Calculated properties

When Ge2SbBiTe5 [P3m1] is calculated with rev-vdW-DF2, the electron effective mass is 0.11 electron masses.

We ran mBJ on YLuSi2O7 [C2/c] and found that its electron effective mass is 2.08 electron masses.